Calculated properties

1. GaS in P-3m1: rev-vdW-DF2 shear modulus (Hill average) 20.97 GPa, Young's modulus (Hill average) 51.92 GPa, elastic constant C11 110.0 GPa, elastic constant C12 27.21 GPa, elastic constant C13 11.94 GPa
2. Zr2CoPtCu2Al2 in P-4m2, #115: MACE-MPA-0 (machine-learned potential) (remark: doubtful: the cell is unstable against strain in DFT) shear modulus (Hill average) 27.56 GPa, Young's modulus (Hill average) 78.02 GPa, elastic constant C11 208.2 GPa, elastic constant C12 106.1 GPa, elastic constant C13 145.0 GPa, elastic constant C33 175.8 GPa
3. CdOsCl6 in R-3, #148: SevenNet-0 (machine-learned potential) shear modulus (Hill average) 9.98 GPa, Young's modulus (Hill average) 26.15 GPa, elastic constant C11 37.29 GPa, elastic constant C12 14.70 GPa, elastic constant C13 16.14 GPa, elastic constant C33 38.58 GPa
4. double perovskite NaBa2O6I: WC shear modulus (Hill average) 50.86 GPa, Young's modulus (Hill average) 127.0 GPa, elastic constant C11 158.5 GPa, elastic constant C12 46.83 GPa, elastic constant C44 47.79 GPa
5. CdSnCl6 in R-3: SevenNet-0+D3(BJ) (machine-learned potential) shear modulus (Hill average) 15.42 GPa, Young's modulus (Hill average) 39.67 GPa, elastic constant C11 47.37 GPa, elastic constant C12 18.36 GPa, elastic constant C13 22.26 GPa, elastic constant C33 61.36 GPa
6. ordered Sr1.5Ca1.5Si5 in C2, #5: PET-OMat-S (machine-learned potential) shear modulus (Hill average) 25.96 GPa, Young's modulus (Hill average) 65.11 GPa, Poisson's ratio (Hill average) 0.254, longitudinal speed of sound in a polycrystal 5.135 km/s, transverse speed of sound in a polycrystal 2.949 km/s, elastic Debye temperature 342.5 K
7. ordered Ta2Al0.5Ga0.5 in Cmmm, #65: PET-OMat-S (machine-learned potential) shear modulus (Hill average) 79.94 GPa, Young's modulus (Hill average) 207.1 GPa, Poisson's ratio (Hill average) 0.295, longitudinal speed of sound in a polycrystal 4.599 km/s, transverse speed of sound in a polycrystal 2.478 km/s, elastic Debye temperature 317.6 K
8. BaBiS3 in P-1, #2: MACE-MPA-0 (machine-learned potential) shear modulus (Hill average) 14.26 GPa, Young's modulus (Hill average) 38.24 GPa, Poisson's ratio (Hill average) 0.341, longitudinal speed of sound in a polycrystal 3.477 km/s, transverse speed of sound in a polycrystal 1.708 km/s, elastic Debye temperature 183.6 K